First-principles data

| Formula | Space group | System | Functional | V/N [Å^3/atom] |
|---|---|---|---|---|
| Mo2RhNi | Pmmn | - | SevenNet-0 (machine-learned potential) | 14.0 |
| AgPtCu2 | P2/m | (3,3) superlattice | r2SCAN meta-GGA | 14.1 |